When BaPd3Al2 (P6/mmm) is calculated with r2SCAN, the second-order elastic constant C11 is 143 GPa, the second-order elastic constant C12 is 59.0 GPa, the second-order elastic constant C13 is 77.9 GPa, the second-order elastic constant C33 is 178 GPa and the second-order elastic constant C44 is 43.3 GPa.
We ran r2SCAN on Zr8C4N3 (C2/m) and found that its E_form is -1.38 eV per atom.
When YPd3Zn2 (P63/mmc) is calculated with r2SCAN, the reflectivity for light of wavelength 450 nm is 40 %, the reflectivity for light of wavelength 550 nm is 50 %, the reflectivity for light of wavelength 633 nm is 54 % and the reflectivity for light of wavelength 650 nm is 60 %.
When CsMnGe2Br8 (P-1) is calculated with r²SCAN+U+rVV10, the nearest-neighbour bond length d(Ge–Br) is 2.44 Å, the nearest-neighbour bond length d(Mn–Br) is 2.48 Å and the nearest-neighbour bond length d(Cs–Br) is 3.52 Å.
We ran r2SCAN on SrLuSi4N7 (P63mc) and found that its in-plane (ab) electron effective mass is 0.48 m₀ and its electron m* (∥ c) is 0.61 m₀.
We ran r²SCAN shifted to the HSE06 gap on BaMnPtO6 (P312) and found that its refractive index perpendicular to the c axis at 589 nm is 1.13 and its refractive index for 589 nm light polarised parallel to the c-axis is 2.11.
We ran r2SCAN on Y2RhSn (P4/mmm) and found that its Sn 5p orbital occupancy per atom is 2.9 and its normalized first moment of the occupied Sn 5p projected density of states about E_F is -2.58 eV.
We ran r²SCAN+U on NiSbBO5 (C2/c) and found that its electron DOS mass m_de is 20 m₀, its effective density of states at the conduction band edge at 300 K is 2.3e+21 cm^-3, its spacing of the two lowest conduction bands in the spin channel of the CBM is 0.01 eV, its hole mass is 2.5 m₀, its valence-band density-of-states effective mass is 2.6 m₀ and its effective density of states in the valence band at 300 K is 1e+20 cm^-3.
We ran r2SCAN on ScRu2Ge (P4/mmm) and found that its Sc-3d N(E_F) per eV per Sc atom is 0.22, its Ru-4d N(E_F) per eV per Ru atom is 0.60, its Ge-4s N(E_F) per eV per Ge atom is 0.024 and its Ge-4p N(E_F) per eV per Ge atom is 0.16.
When germanium monoselenide (GeSe) (R-3m) is calculated with r²SCAN+rVV10, the mean Bader atomic volume of germanium is 17.4 Å3 and the mean Bader atomic volume of selenium is 30.3 Å3.
When Ca2NiSn8 (P4/mmm) is calculated with r2SCAN, the ε″ (interband, 0.5 eV) is 183, the ε″ (interband, 0.75 eV) is 109, the ε″ (interband, 1 eV) is 83, the ε″ (interband, 1.25 eV) is 58, the ε″ (interband, 1.5 eV) is 39 and the ε″ (interband, 2 eV) is 22.
We ran r2SCAN on ordered CaPt2In0.5Ga1.5 (P-4m2) and found that its colour parameter L* is 86, its a* is -4, its color parameter b* is 14 and its CIELAB chroma C* is 15.